Calculated properties

Compound	System	Functional	E_strained − E_unstrained [meV per atom]	Mean in-plane stress σ∥ (positive = tensile) [GPa]
brownmillerite-type In2O5Sr2	+1.2% biaxial strain in the (100) plane	PBEsol	2.238	1.923